## surface reaction Al(C2H5)Cl_ads → AlCl_ads + C2H5_ads on NiAl(100), Al termination
harmonic transition-state theory on RPBE//rev-vdW-DF2 results
log10 of the rate constant of the forward reaction in s⁻¹ at 200 °C: 7.6
log10 of the rate constant of the forward reaction in s⁻¹ at 300 °C: 8.5
log10 of the rate constant of the forward reaction in s⁻¹ at 400 °C: 9.0
log₁₀(k_−1/s⁻¹), reverse step, per site with θ = 1 for each reacting adsorbate, T = 300 °C: 3.2

## the reaction Ru(tmm)(CO)3* → Ru(tmm)(CO)2* + CO* on Al-terminated RuAl(100) precovered with 16.1 H per nm², 1.61 nm² cell, tmm: trimethylenemethane
harmonic transition-state theory on rev-vdW-DF2 results
remark: this method missed its lab check on clean surfaces' barriers; may be too fast, as any rise to the separated fragments isn't counted
log10 of the rate constant of the forward reaction in s⁻¹ at 200 °C: 9.9
log10 of the rate constant of the forward reaction in s⁻¹ at 300 °C: 10.3
log10 of the rate constant of the forward reaction in s⁻¹ at 400 °C: 10.6
log₁₀ of the reaction probability per gas-surface collision at 300 °C, without blocking by the layer: 0.0

## the reaction Ni(CH2CHCH2)* → Ni(CH2CHCH)* + H* on Ni/Si-terminated NiSi(010) (axes b < a < c)
harmonic transition-state theory on r2SCAN+rVV10//rev-vdW-DF2 results
remark: the same calculation in rev-vdW-DF2 missed its lab check on barriers
log10 of the rate constant of the forward reaction in s⁻¹ at 200 °C: 5.8
log10 of the rate constant of the forward reaction in s⁻¹ at 300 °C: 7.0
log10 of the rate constant of the forward reaction in s⁻¹ at 400 °C: 7.9
log₁₀(k_−1/s⁻¹), reverse step, per site with θ = 1 for each reacting adsorbate, T = 300 °C: 7.3

## reaction Ti(N(CH3)2)3(Cp)* → Ti(N(CH3)2)3* + (Cp)* on Si-terminated C54-TiSi2(111) precovered with 2.8 (Cp) per nm², slab cell with a surface area of 1.82 nm²
harmonic transition-state theory on RPBE//rev-vdW-DF2 results
remark: may be too fast, as any rise to the separated fragments isn't counted; the reactant is unbound in this method, so this means little
log10 of the rate constant of the forward reaction in s⁻¹ at 200 °C: -32.0
log10 of the rate constant of the forward reaction in s⁻¹ at 300 °C: -24.5
log10 of the rate constant of the forward reaction in s⁻¹ at 400 °C: -19.2

## Ru(acac)3* → Ru(CH3C(O)CHC(CH2)O)(acac)2* + H* on acac-modified Ru(10-15) (acac coverage 1.2 nm⁻²), 1.69 nm² cell, acac: acetylacetonate
harmonic transition-state theory on r2SCAN+rVV10//rev-vdW-DF2 results
remark: the same calculation in rev-vdW-DF2 missed its lab check on clean surfaces' barriers; may be too fast, as any rise to the separated fragments isn't counted
log10 of the rate constant of the forward reaction in s⁻¹ at 200 °C: 10.9
log10 of the rate constant of the forward reaction in s⁻¹ at 300 °C: 11.2
log10 of the rate constant of the forward reaction in s⁻¹ at 400 °C: 11.4
log₁₀ of the reaction probability per gas-surface collision at 300 °C, without blocking by the layer: 0.0

## N2H4* + CH3O* -> CH3OH* + NH2NH* on Hf/N-terminated HfN (100)
harmonic transition-state theory on optB88-vdW//rev-vdW-DF2 results
remark: the same calculation in rev-vdW-DF2 missed its lab check on barriers; a lower minimum lies just before the saddle
log10 k_fwd (s⁻¹ per site, unit coverages) at 200 °C: 5.4
log10 k_fwd (s⁻¹ per site, unit coverages) at 300 °C: 6.6
log10 k_fwd (s⁻¹ per site, unit coverages) at 400 °C: 7.4

## the reaction CH2C(O)CHC(CH)O* → CH2C(O)CHC(C)O* + H* on Rh(100)
harmonic transition-state theory on r2SCAN+rVV10//rev-vdW-DF2 results
remark: the same calculation in rev-vdW-DF2 missed its lab check on barriers
log10 of the rate constant of the forward reaction in s⁻¹ at 200 °C: 7.6
log10 of the rate constant of the forward reaction in s⁻¹ at 300 °C: 8.7
log10 of the rate constant of the forward reaction in s⁻¹ at 400 °C: 9.5
log₁₀(k_−1/s⁻¹), reverse step, per site with θ = 1 for each reacting adsorbate, T = 300 °C: 6.3

## the reaction CH3CH2I* → CH2CH2I* + H* on Co(0001)
harmonic transition-state theory on rev-vdW-DF2 results
remark: this method missed its lab check on barriers; the path may rise further; only an estimate, as no saddle converged; a reactant or product has no intact minimum; further bonds break past the saddle
log10 of the rate constant of the forward reaction in s⁻¹ at 200 °C: 9.7
log10 of the rate constant of the forward reaction in s⁻¹ at 300 °C: 10.1
log10 of the rate constant of the forward reaction in s⁻¹ at 400 °C: 10.4
log10 of the reaction probability per gas-surface collision at 300 °C: 0.0

## reaction Al(N(CH3)2)(acac)* → Al(N(CH3)2)* + acac* on Al-terminated Ni2Al3(10-11), acac: acetylacetonate
harmonic transition-state theory on optB88-vdW//rev-vdW-DF2 results
remark: the same calculation in rev-vdW-DF2 missed its lab check on barriers
log10 of the rate constant of the forward reaction in s⁻¹ at 200 °C: 1.8
log10 of the rate constant of the forward reaction in s⁻¹ at 300 °C: 3.9
log10 of the rate constant of the forward reaction in s⁻¹ at 400 °C: 5.4
log₁₀(k_−1/s⁻¹), reverse step, per site with θ = 1 for each reacting adsorbate, T = 300 °C: 4.9

## the reaction Al(C2H5)3* + ZrCpCl3* → Al(C2H5)3Cl* + ZrCpCl2* on Al-terminated D023-ZrAl3(110)
harmonic transition-state theory on r2SCAN+rVV10//rev-vdW-DF2 results
remark: the same calculation in rev-vdW-DF2 missed its lab check on barriers
log10 k_fwd (s⁻¹ per site, unit coverages) at 200 °C: 3.4
log10 k_fwd (s⁻¹ per site, unit coverages) at 300 °C: 5.1
log10 k_fwd (s⁻¹ per site, unit coverages) at 400 °C: 6.3
log₁₀(k_−1/s⁻¹), reverse step, per site with θ = 1 for each reacting adsorbate, T = 300 °C: 4.5

## the reaction cyclo[CCH2CH2CCHCH2CHCH]* → cyclo[CCCH2CH2CCHCH2CH]* + H* on Ir(100)
harmonic transition-state theory on RPBE//rev-vdW-DF2 results
log10 of the rate constant of the forward reaction in s⁻¹ at 200 °C: 11.9
log10 of the rate constant of the forward reaction in s⁻¹ at 300 °C: 12.2
log10 of the rate constant of the forward reaction in s⁻¹ at 400 °C: 12.3
log₁₀(k_−1/s⁻¹), reverse step, per site with θ = 1 for each reacting adsorbate, T = 300 °C: 7.3

## the reaction H2* → 2 H* on Si-terminated tetragonal WSi2(112) precovered with 9.6 Cl per nm², 1.24 nm² cell
harmonic transition-state theory on optB88-vdW//rev-vdW-DF2 results
remark: the same calculation in rev-vdW-DF2 missed its lab check on clean surfaces' barriers; a stray imaginary mode, so a lower structure may lie near; the surface itself rearranges; the layer rearranges into a lower form than its reference; the barrier may be far too high, as the path may not begin at the reactant's lowest pose; the saddle has no imaginary mode on a rigid slab; counts from the reactant's rearranged layer; the search may have missed a lower arrangement of the layer; may include a further rebuilding of the surface; DFT didn't follow the whole path
log10 of the rate constant of the forward reaction in s⁻¹ at 200 °C: 2.0
log10 of the rate constant of the forward reaction in s⁻¹ at 300 °C: 3.3
log10 of the rate constant of the forward reaction in s⁻¹ at 400 °C: 4.2